Computed values

Task: estimate the DFT-r2SCAN result for Ag3TaSe4 [P-43m] (temperature: 900, carriers: electrons, doping: 19).
Answer: AMSET-calculated n-type mobility at 900 K along the axis with the second-highest mobility 4 cm²/Vs, POP share of the total electron scattering rate at 900 K (pure crystal) 64 %, Fröhlich scattering rate for electrons in the pristine material at 900 K 115.0 per ps, μ<sub>e</sub> (n = 10¹⁹ cm⁻³, 900 K, AMSET) 3 cm²/Vs, electrical conductivity at an electron concentration of 10¹⁹ cm⁻³ and 900 K (AMSET) 5 S/cm and n-type PF_max at 900 K (AMSET, best axis) 7.1 μW/(cm K²)